BaSrTiSnO6 (P4/mmm), 2 + 2 superlattice
functional: rigid-ion Morse (force field)
C<sub>44</sub>: 106.6 GPa

CrTaTi<sub>2</sub>C<sub>2</sub> (P6<sub>3</sub>/mmc)
functional: PET-OMat-S (machine-learned potential)
C<sub>44</sub>: 85.60 GPa
maximum zone-centre vibrational frequency of the computational cell: 693.1 cm^-1